Calculations on orthorhombic LaZrNO₂ in Pmma, #51 (at 10 GPa) with revPBE (remark: doubtful) yield a reciprocal of the direction-averaged inverse hole effective mass of 0.606 m0.
With PBEsol, we obtain for monoclinic ordered In₀.₂Ga₀.₆Al₀.₂P₀.₂As₀.₈ in Cm, #8 a cell volume per atom of 23.2 Å³ per atom.